{"formula": "interstitial oxygen near the interface between amorphous Al2O3 and the underlying amorphous In3GaZn2O8", "case": "2.6 Å into the amorphous In3GaZn2O8 from interface 2, bonded to 1 O + 1 Zn at charge +1, bonded to 1 Ga + 1 In + 1 Zn at charge -2", "xc": "HSE06", "remark": "one site in one model; the glass itself may hold the carrier; not converged with the cell's size; this method missed its lab check; includes rebonding", "ε_vert(+1→0) − E_VBM(a-In3GaZn2O8) [eV]": 2.92, "relaxation energy after the vertical transition from charge +1 to 0 [eV]": 1.98, "mass-weighted structural difference between the equilibrium geometries in charge states +1 and 0 [amu^½ Å]": 13.1}